{"compound": "Sc3RuC4 on AlN(0001)", "method": "r2SCAN with HSE06 band edges", "remark": "this method failed its lab check", "Schottky barrier to the conduction band [eV]": 2.54, "Schottky barrier to the valence band [eV]": 3.07}
{"compound": "LaNi₃/GaN(0001) contact", "method": "DFT-r2SCAN", "interfacial energy [J m-2]": 0.55}
{"compound": "Si(100)/BiInO₃(110) heterojunction", "method": "r2SCAN+rVV10 with HSE06 band edges", "VBO (Si − BiInO₃) [eV]": 1.49}
{"compound": "crystalline AuTc on amorphous ZrO2 with 7 O/nm² between them", "method": "DFT-r2SCAN", "remark": "a learned potential made the glass; this method failed its lab check", "EWF [eV]": 5.234}